Calculated properties

Task: estimate the GGA-PBEsol result for Al2Ga2P2AsSb (Cm).
Answer: minimum first-shell distance around As 2.415 angstrom and longest As bond length in the first coordination shell 2.476 angstrom

Task: estimate the GGA-PBE result for GaAl3As4 (Pm).
Answer: minimum first-shell distance around As 2.477 angstrom and longest As bond length in the first coordination shell 2.498 angstrom